Computed values

compound & symmetry & case & functional & remark & result & experimental value \\
\hline
FeCoPt$_{4}$Ni$_{2}$ & I4/mmm, tetragonal & - & MACE-MPA-0 (machine-learned potential) & - & volume 14 Å^3/atom & - \\
BaSrCaLaTe$_{4}$ & P2/m, monoclinic & - & PBEsol & - & volume 35 Å^3/atom & - \\
IrRh$_{3}$ & Pmmm, orthorhombic & (1 1 0) face, 6.6 Å film & SOGGA & - & electron work function 5.2 eV & - \\
Ti$_{4}$ZnN$_{2}$ & Cmcm, orthorhombic & point defect Va$_\text{N}$ (q = 0), 42-atom cell, from the pure elements & PBEsol & - & defect formation energy 4.6 eV & - \\
alpha-Mg$_{2}$C$_{3}$ & - & point defect Ni$_\text{Mg}$, 12.5% Ni & DD-PBE0 & doubtful & calculated largest energy gap near the Fermi level 1.490 eV & - \\
HgI2 & - & Cd substituting for Hg in a sheet, 1 in 8 & HSEsol & - & ionization potential 7.0 eV & - \\
Ca$_{2}$SnO$_{4}$ & Pbam, orthorhombic & point defect Ge$_\text{Sn}$, 1 in 8 & r²SCANh & - & calculated largest energy gap near the Fermi level 4.325 eV; calculated electronic gap between occupied and empty levels 4.325 eV & undoped Ca2SnO4 (Pbam): band gap 5.05 eV \\
Ti$_{2}$CoIn & P$\bar{1}$, triclinic & - & HSE03 & - & calculated energy band gap 0.0 eV & - \\